{"formula": "strontium iron rhenium oxide (Sr2FeReO6)", "sg": "I4/m", "case": "(001) facet, outermost layer Sr2O2, subsurface FeReO4", "xc": "r2SCAN", "E_vac − E_F [eV]": 2.09}